DFT results

wurtz-stannite HgCu2SiS4
functional: r2SCAN meta-GGA
electric field gradient (EFG) Vzz at mercury nuclei: 7.47 ×10²¹ V/m²
EFG asymmetry parameter η at the Hg site: 0.51

OsC6N4H8Cl4 in P-1, no. 2, 189Os Mössbauer spectrum
functional: r2SCAN+rVV10
quadrupolar coupling constant at the Os nucleus: 34.60 mm/s
electric field gradient (EFG) Vzz at osmium nuclei: 48.6 ×10²¹ V/m²
EFG asymmetry parameter η at the Os site: 0.74